According to scalar-relativistic ωB97M-V, an isolated pair of neutral K and Sr atoms (lowest electronic state found, relative to the separate atoms) (remark: not checked against measurements) has an interaction energy at a separation of 0.25 Å of 7884.0 eV, an interaction energy at a separation of 0.3 Å of 5169.2 eV, an interaction energy at a separation of 0.35 Å of 3599.3 eV, an interaction energy at a separation of 0.4 Å of 2564.7 eV, an interaction energy at a separation of 0.45 Å of 1818.6 eV and an interaction energy at a separation of 0.5 Å of 1327.1 eV. At the r²SCAN level, one O atom captured by the Si monovacancy in orthorhombic TiSi2 (titanium disilicide) (Fddd, #70) (O with 1 Si and 2 Ti neighbors, incl. Si vacancy formation, μ_O from H2O with H2 as product, μ_Si from pure Si) (remark: not checked against measurements) shows a solution energy without ZPE correction of 1.89 eV and a dissolution energy including zero-point vibrational energy of 1.67 eV. According to rev-vdW-DF2, O in place of one Mo atom 1.5 Å below the Si-terminated Mo3Si(110) surface (O relaxes off the site) (remark: this method missed its lab check on pure metals; metastable, as the impurity lies lower away from the site) has an O_Mo defect formation energy with chemical potentials from gas-phase H2O minus H2 for O and the elemental solid for Mo of 1.76 eV and an energy of segregation from the corresponding site 4.1 Å deep to this site (negative if favorable) of -0.95 eV. At the PW6B95-D3(BJ)//ωB97X-D3(BJ) level, gaseous CoO(CO)3 (remark: the doublet is spin-contaminated, so the true gap may be twice this) shows an energy of the doublet relative to the quartet of 9.1 kJ/mol. At the HSE06 on r2SCAN geometries level, an O atom (bonded to 4 Zn; 2.82 Å from the defect) at interstitial H (charge -1; as H on metal; nearest metals Zn at 1.6 Å, Zn at 1.9 Å, Zn at 2.6 Å, Zn at 2.8 Å and Zn at 2.9 Å) in amorphous InGaZnO_x (In/Ga/Zn molar ratio 1/1/4) (remark: such values missed their lab check; a learned potential made the glass; usually not the lowest form at this charge; includes a lasting rearrangement of the glass) shows a ¹⁷O C_Q of -1.89 MHz. According to r²SCAN, an O atom (bonded to 1 In, 1 Ga and 1 Zn; 3.31 Å from the defect) at an O vacancy (charge 0; the missing O was bonded to 2 In, 1 Ga and 1 Zn; nearest metals Zn at 1.5 Å, In at 1.9 Å, Ga at 2.1 Å, In at 3.0 Å and Ga at 3.6 Å) in amorphous InGaZnO4 (cooled at 3 K/ps) (remark: not checked against measurements; a learned potential made the glass; includes a lasting rearrangement of the glass; with the core hole its sign may differ) has an O 1s BE shift (initial state only) vs. mean O BE of the defect-free film of -0.33 eV and an initial-state ΔBE(O 1s) vs. the same atom without the defect of -0.09 eV. According to r²SCAN, an O vacancy holding one H (charge 0; as H on metal; the missing O was bonded to 3 Ga; nearest metals Ga at 1.2 Å, Ga at 1.8 Å, Ga at 2.5 Å, Ga at 3.1 Å and Ga at 3.2 Å) in amorphous Ga2O3 (remark: not checked against measurements; a learned potential made the glass; this form is never the stable one in HSE06) has an rms width of the whole ESR spectrum from In, Ga and H hyperfine coupling of 93.3 mT, a standard deviation of the full EPR spectrum due to In, Ga and H hyperfine splittings excluding the largest-contributing nucleus of 16.3 mT and a participation ratio (PR) of the spin density as a fraction of a roughly 180-atom cell of 0.034. At the CCSD(T)//PBE0-D3(BJ) level, the gas-phase reaction SnCl3(OEt) → SnCl3(OH) + C2H4 (remark: not checked against measurements) shows a one-step enthalpic barrier at 298 K of 245.3 kJ/mol. According to transition-state theory on rev-vdW-DF2 on r2SCAN+rVV10 geometries, one CO2 molecule in glassy Si4O5N2 (remark: not checked against measurements; a learned potential made the glass; for the intact gas, which may also react with the glass; uncertain by an order of magnitude or more; a real film may be far more permeable) has a common logarithm of the infinite-dilution permeability in mol m⁻¹ s⁻¹ Pa⁻¹ at T = 25 °C (median of 5 supercells) of -42.7, a common logarithm of the infinite-dilution permeability in mol m⁻¹ s⁻¹ Pa⁻¹ at T = 200 °C (median of 5 supercells) of -32.7, a common logarithm of the infinite-dilution permeability in mol m⁻¹ s⁻¹ Pa⁻¹ at T = 400 °C (median of 5 supercells) of -27.6 and a common logarithm of the infinite-dilution permeability in mol m⁻¹ s⁻¹ Pa⁻¹ at T = 900 °C (median of 5 supercells) of -22.4. According to RPBE, a single Ru adatom on Co(0001) with Sn in a quarter of its top layer (remark: the same calculation in r2SCAN+rVV10 missed its lab check on metal adatoms; the added element's arrangement is assumed) has a ΔE_ads from the free atom (negative = exothermic) of -4.251 eV. According to PBE0-D3(BJ)//ωB97X-D3(BJ), gas-phase negative ion formation via e⁻ + InH3(OH2) → InH2(OH2) + H⁻ (remark: not checked against measurements) has a thermochemical threshold at 0 K of 2.40 eV. According to rev-vdW-DF2//r2SCAN+rVV10, the removal of one surface atom as ZnF2(g) on reconstructed, F-bearing fluorinated wurtzite ZnO(10-10) surface with 4.5 HF/nm² adsorbed (surface area of 1.34 nm² per cell) (remark: not checked against measurements; a rebuilt layer, which a real surface needn't reach; an upper bound) has an energy cost of removal at the easiest site found, with any ligands abstracted from the surface of 2.06 eV.